pristine molybdenum (110) substrate, surface Mo atom (bonded to 10 Mo, and to F and Si of the adsorbate; level with the adsorbate-free surface's top heavy atom) beside intact adsorbed SiF2, coverage = 0.89/nm2 by r²SCAN+rVV10 => shortest Mo–Mo bond length 2.66 angstrom, upper end of the Mo–Mo bond-length range 3.18 angstrom, surface–adsorbate Mo–F bond length 2.40 angstrom, surface–adsorbate Mo–Si bond length 2.74 angstrom